First-principles data

formula; system; functional; remark; re-adsorption reaction energy of the least strongly bound molecule [eV]
methylated amorphous SiO2 (a model of SiOCH), with 2.8 Si-CH3 and 1.4 OH per nm²; full inhibitor layer of phenol (bound by phenol → C6H5O* + H*, opening a bond of the surface), 1.45 nm² cell, 3.4 molecules per nm²; ωB97M-V//r2SCAN+rVV10; "r2SCAN+rVV10 missed its lab check on layers' densities and losses; one patch of a glass that a learned potential made; the layer with a gap isn't in its best packing; the slab may have a lower form; this layer may not form"; -2.01
wurtzite-structure (B4) CoO(0001) with 5.7 bridging OH per nm², standing in for the native oxide of cobalt; full inhibitor layer of aniline (bound by aniline + OH* → C6H6N* + H2O), inhibitor coverage 3.6 nm⁻² (molecules), 1.40 nm² cell; optB88-vdW//r2SCAN+rVV10; "r2SCAN+rVV10 missed its lab check on layers' densities and losses; the layer with a gap isn't in its best packing; this method nearly closes the oxide's gap"; -0.31
amorphous RuO2 film on Ru(0001) bearing 3.8 OH/nm² (model of the native oxide on Ru); full inhibitor layer of aniline (bound by aniline + OH* → C6H6N* + H2O), inhibitor coverage 3.8 nm⁻² (molecules), 1.57 nm² cell; RPBE//r2SCAN+rVV10; "r2SCAN+rVV10 missed its lab check on layers' densities and losses; its electronic state is in doubt; one patch of a glass that a learned potential made; sensitive to the site; the layer with a gap isn't in its best packing"; 0.52